Compound	Space group	Case	Theory	Lattice parameter a [angstrom]	Lattice constant b [angstrom]	c-axis lattice parameter [angstrom]	Average of the 4 shortest interatomic distances from the doping site [angstrom]	Change in cell volume per atom [%]
TiSi6C7	Imm2	Ge substituting for Si (site 1 of 3), 8.33% Ge	DFT-HSE06	3.112	21.96	4.413	1.959	1.041